Calculated properties

Task: estimate the r²SCAN result for tetragonal Fe6RhPt [P4/mmm].
Answer: principal EFG component Vzz at the Pt site 11.9 ×10²¹ V/m² and asymmetry parameter of the electric field gradient at Pt 0.00

Task: estimate the r²SCAN result for orthorhombic Ti11Ir4Ga9 [Cmmm].
Answer: principal EFG component Vzz at the Ir site 16.2 ×10²¹ V/m², asymmetry parameter of the electric field gradient at Ir 0.24, Ir quadrupolar coupling magnitude 320 MHz and highest Ir NQR frequency 162 MHz